Calculated properties

Calculations on hexagonal intermetallic Ca$_3$Pd$_2$In$_3$ (space group P$\bar{6}$2m) with r2SCAN yield an absolute value of eQV_zz/h at the palladium nucleus of 187 MHz, a highest-frequency Pd NQR line of 56.2 MHz, a main component V$_{zz}$ of the EFG tensor at In of 10.7 ×10²¹ V/m², a η of the EFG at In of 0.93, an absolute value of eQV_zz/h at the indium nucleus of 200 MHz and a highest-frequency In NQR line of 30.9 MHz.